According to DFT-LDA, H1 Se1 Te1 Y1 [Pm] (remark: doubtful: it includes the strain energy of another functional's geometry) has an energy of mixing ΔE_mix (reference states: YHSe2 and YHTe2, both in space group P21/m) of 21.87 meV atom⁻¹. According to DFT-LDA, H2 Se1 Te3 Y2 [Pm] (remark: doubtful: it includes the strain energy of another functional's geometry) has an energy of mixing ΔE_mix (reference states: YHSe2 and YHTe2, both in space group P21/m) of 13.10 meV atom⁻¹. At the DFT-LDA level, H2 Se3 Te1 Y2 [Pm] (remark: doubtful: it includes the strain energy of another functional's geometry) shows an energy of mixing ΔE_mix (reference states: YHSe2 and YHTe2, both in space group P21/m) of 22.54 meV atom⁻¹.